With DFT (PBEsol), we obtain for In2NSb [R3m] a unit-cell edge length a of 3.873 Å, a cell length c of 21.60 Å, a ρ_calc of 6.486 g/cc, an average distance from each atom to its closest neighbor of 2.338 Å and a minimum distance between any two atoms of 2.145 Å.